Computed values

* Ge2STe3 in Cm, #8, biaxial ε∥ = -0.8%, (001) plane: HSE06+D3(BJ) theoretical band gap 0.23 eV
* Mg3CdSe2Te2 in R3m, #160: M06-SX theoretical band gap 2.19 eV
* Au2CdSiTe4 in I-4, #82: TPSSh theoretical band gap 0.42 eV
* RbCsAu4P2 in I-4m2, #119: hybrid DFT (HSE06) theoretical band gap 1.51 eV
* V3Mo3Al2C4 in P-3m1, #164: hybrid DFT (HSE06) theoretical band gap 0.00 eV
* beta-BeO, biaxial ε∥ = +1.5%, (110) plane: r²SCAN0 theoretical band gap 10.11 eV; vs experimental value: unstrained BeO (P63mc): band gap = 10.4 eV
* PtGeSi in P4/nmm, #129: DFT (r2SCAN) theoretical band gap 0.00 eV
* LiCuC2 in P4/mmm, #123: r²SCAN+SOC theoretical band gap 0.00 eV